Simulation summary

Crystal, Space group, System, Theory, Remark, Result
orthorhombic MgHf2O5, No. 63, +1% biaxial strain in the (010) plane, SevenNet-0 (machine-learned potential), -, strain energy Es 2.025 meV per atom; mean in-plane normal stress in the tension-positive convention 2.388 GPa
orthorhombic ordered W0.5Mo0.5, No. 65, -2% biaxial strain in the (001) plane, GGA-PBE, -, strain energy Es 19.15 meV per atom; mean in-plane normal stress in the tension-positive convention -10.13 GPa
monoclinic Ba2BiTaO6, -, -0.5% biaxial strain in the (100) plane, WC, -, strain energy Es 0.721 meV per atom; mean in-plane normal stress in the tension-positive convention -1.487 GPa
AgAuS, Fddd, +2.4% biaxial strain in the (001) plane, PET-OMat-S (machine-learned potential), -, strain energy Es 1.144 meV per atom; mean in-plane normal stress in the tension-positive convention 0.448 GPa
hexagonal WAl5, No. 182, +0.8% uniaxial strain along [0001], PET-MAD-S 1.6 (machine-learned potential), -, strain energy Es 0.662 meV per atom; uniaxial stress (tension positive) 1.817 GPa
orthorhombic ordered Ge1.5Si1.5N4, No. 44, +0.75% shear strain between [001] and [010], PET-OMAD-S (machine-learned potential), -, strain energy Es 0.417 meV per atom; τ_shear 1.968 GPa
hexagonal Ti12In2TlSn, No. 187, +1.5% uniaxial strain along [0001], PW91, doubtful: it includes the strain energy of another functional's geometry, strain energy Es -1.604 meV per atom
T′-phase neodymium cuprate, -, "-3% biaxial strain in the (001) plane, other dimensions held", MACE-MPA-0 (machine-learned potential), -, strain energy Es 30.81 meV per atom; mean in-plane normal stress in the tension-positive convention -12.71 GPa